DFT results

Formula  Space group  Functional  Density of states within about 0.2 eV of the Fermi level [states/eV per atom]  Spin polarisation near the Fermi level [%]  Shear modulus (Hill average) [GPa]  Young's modulus (Hill average) [GPa]  Elastic constant C11 [GPa]  Elastic constant C12 [GPa]
Ni8Sn  I4/mmm  PBEsol  1.443  -53.44  83.61  221.4  346.3  111.0